Within WC, Co7Sn [Fm-3m, #225] (remark: doubtful) is found to have a density of states N(E) averaged over approximately EF ± 0.2 eV of 1.405 states/eV per atom.
LiMnAu2 [Fm-3m, #225] (two-up, two-down spin sequence) was studied in PBEsol+SOC, where its highest spin magnetic moment among all atomic sites equals 3.830 Bohr magnetons and its largest single-atom μ_orb (magnitude) equals 0.019 Bohr magnetons.
LiHg2TlS4 [I-42m, #121] was studied in DFT (r2SCAN), where its bulk elastic modulus equals 45 GPa.
Ru2HfGe2 [I4/mmm] was studied in rVV10, where its density of states N(E) averaged over approximately EF ± 0.2 eV equals 0.374 states/eV per atom.
CdSn5Te6 [C2/m, #12] was studied in DFT (r2SCAN), where its atomic volume equals 31.6 Å3/atom.
LiCu2F6 [P321] was studied in LAK, where its density of states N(E) averaged over approximately EF ± 0.2 eV equals 0.252 states/eV per atom, its spin polarization near the Fermi level equals -100 % and its highest spin magnetic moment among all atomic sites equals 1.042 Bohr magnetons.
AlB2-type chromium diboride was studied in DFT (r2SCAN), where its mass per unit volume equals 5.178 g/cm³, its average distance from each atom to its closest neighbor equals 1.917 angstrom, its lattice parameter a equals 2.984 angstrom, its lattice parameter c equals 3.061 angstrom and its mean bond length between the Cr site and its 12 nearest neighbours equals 2.305 angstrom. As measured, it has a density of 5.2 g/cm³ (theoretical density) and a = 2.973 Å (hexagonal).
Within hybrid DFT (HSE06), VB4 [Immm] (remark: without LO-TO splitting) is found to have a maximum zone-center phonon frequency (no LO-TO splitting) of 901 cm⁻¹.